First-principles data

- H-covered Si(001)-2×1, with one Ge atom just under the site, reaction PH3(g) + H* → PH2* + H2(g) (exchange with a surface group; the two bonds swap partners) at a surface Si atom, 2.36 nm² cell: RPBE//r2SCAN+rVV10 (remark: not checked against measurements) pre-reaction adsorption energy, negative when bound 0.20 eV, reaction energy from separated reactants to separated products -0.06 eV, reaction energy from separated reactants to adsorbed products, before desorption -0.05 eV, desorption energy of the gaseous product -0.02 eV
- SiO2(101) surface in the α-cristobalite phase with a silanol number of 4.9 OH/nm² (single silanols), etch step (*NH)2(*O)SiF + H2O(g) → (*NH)2SiF(OH) + *OH (H2O breaking the Si-O back bond; NH in place of two of the site's O neighbours), 1.63 nm² cell: r2SCAN+rVV10 (remark: not checked against measurements) initial-state adsorption energy E_ad (negative for binding) -0.72 eV, E_rxn (product minus isolated reactants) 0.13 eV, relative energy of the product at the best site found (separated reactants as zero) -0.02 eV
- clean Si(001)-(2×1) under −3.0% biaxial strain, reaction SiH2Cl2(g) → SiHCl2* + H* (dissociative adsorption) at the two atoms of one dimer (bare Si and bare Si), 2.22 nm² cell: RPBE//r2SCAN+rVV10 (remark: not checked against measurements) pre-reaction adsorption energy, negative when bound 0.18 eV, energy change on going from the separated reactants to the product -1.56 eV
- Ge(100)-2×1 with the dangling bond of every dimer atom saturated by one H, etch step (*Ge)2(*GeH)GeH + NH3(g) → (*Ge)2GeH(NH2) + *GeH2 (NH3 breaking the Ge-Ge dimer bond), 1.28 nm² cell: r2SCAN+rVV10 (remark: not checked against measurements) initial-state adsorption energy E_ad (negative for binding) -0.23 eV, E_rxn (product minus isolated reactants) 0.34 eV, relative energy of the product at the best site found (separated reactants as zero) 0.28 eV
- 4H-SiC(11-20), otherwise H-terminated, reaction SiHCl3(g) → SiCl3* + H* (dissociative adsorption; SiCl3 goes to the Si atom and H to the C atom) at two bonded surface atoms (bare Si and bare C), 1.07 nm² cell: ωB97M-V//r2SCAN+rVV10 (remark: not checked against measurements) pre-reaction adsorption energy, negative when bound -0.64 eV, energy change on going from the separated reactants to the product -3.07 eV
- hydroxylated wurtzite ZnO(0001), with 5.6 bridging OH per nm², reaction O-H* + In(NMe2)3 → O-In(NMe2)2* + HNMe2 (first ligand exchange), 1.08 nm² cell: r2SCAN+rVV10 (remark: not checked against measurements; the polar slab has an unscreened field) pre-reaction adsorption energy, negative when bound -3.24 eV, reaction energy from separated reactants to separated products -2.41 eV, reaction energy from separated reactants to adsorbed products, before desorption -3.07 eV, desorption energy of the gaseous product 0.66 eV
- clean GaAs(001)-(2×4)β2, reaction HCl(g) → Cl* + H* (dissociative adsorption) at the two atoms of one dimer (bare As and bare As), the dimer is a top one, 2.55 nm² cell: RPBE//r2SCAN+rVV10 (remark: not checked against measurements) pre-reaction adsorption energy, negative when bound 0.04 eV, energy change on going from the separated reactants to the product 0.89 eV
- OH/NH-terminated β-Si3N4(0001) (6.0 OH/nm², 6.0 NH/nm²), etch step (*N)2(*NH)Si(OH) + HF(g) → (*N)2(*NH)SiF + H2O(g) (HF replacing OH, with a neighbouring group of the surface as the proton's relay), 1.50 nm² cell: rev-vdW-DF2//r2SCAN+rVV10 (remark: not checked against measurements; the surface is metastable, as it has a lower form) initial-state adsorption energy E_ad (negative for binding) -0.54 eV, reaction energy from separated reactants to separated products -0.27 eV, reaction energy from separated reactants to adsorbed products -0.77 eV, desorption energy of the gas-phase product 0.49 eV